Within r2SCAN meta-GGA, the gallium magnesium indium oxide GaMgInO4 (R3m) is found to have an average electron effective mass of 0.27 m0. Within DFT (PBE), the scandium aluminum nitride ScAlN2 (P4/mmm) ((100) plane strained biaxially by -1.5%) is found to have an average electron effective mass of 0.23 m0.